Calculated properties

crystal	space group	functional	remark	formation energy per atom [eV atom⁻¹]
Ba2TiSnO6	Fm-3m, cubic	RPA@r2SCAN	-	-2.95
Zn2PtAg	P4/mmm, tetragonal	r2SCAN-L	-	-0.30
Ba2ZnIn	Fm-3m, cubic	SCAN+rVV10	-	-0.38
Rh3Cu6In2Sn	C2/m	HSE06 hybrid DFT	-	-0.28
In2AlBAs4	Amm2	DFT (PBEsol)	-	-0.02
ordered MgS0.25Te0.75	Amm2, orthorhombic	LDA+SOC	-	-0.96
ZnY3N	Pm-3m, cubic	TM	-	-0.85
YPt2Al3	P6/mmm	TPSS	-	-0.99
NbNi2Al	P6_3/mmc, hexagonal	SevenNet-0 (machine-learned potential)	-	-0.44
InAl3AsSb3	Cm	PBEsol+D3(BJ)	doubtful: it includes the strain energy of another functional's geometry	-0.07
TiNiIn	P6_3/mmc, hexagonal	DFT-LDA	-	-0.33
barium orthostannate	Pbam, orthorhombic	r2SCAN meta-GGA	-	-2.46